Computed values

Formula & Space group & System & Theory & Result \\
\hline
Pa2NiGa4Te2 & I4/mmm, #139 & (001) face & RPBE & E_ads(H) from RPBE 0.18 eV; adsorption energy of CO calculated with the RPBE functional -0.33 eV; RPBE adsorption energy difference ΔE_H − ΔE_CO 0.51 eV \\
FeCoSi2 & P2_1, #4 & (100) face & PET-MAD, on a structure that it relaxed and DFT didn't & adsorption energy of atomic hydrogen with the structure optimized and evaluated by a machine-learning potential -0.22 eV; adsorption energy of atomic sulfur with the structure optimized and evaluated by a machine-learning potential -1.27 eV; adsorption energy of H relative to that of S from a machine-learned potential (structures relaxed with the same potential) 1.05 eV \\
Sr2RhTaO6 & P2_1/c, #14 & interstitial H (H_i) & r2SCAN+rVV10, against HSE06's band edges & donor CTL below the CB minimum 0.61 eV; ionization energy of the deepest defect level, measured from the nearer band edge 0.61 eV \\
CsK3S4 & P-3m1 & - & HSE & computed bandgap 2.57 eV \\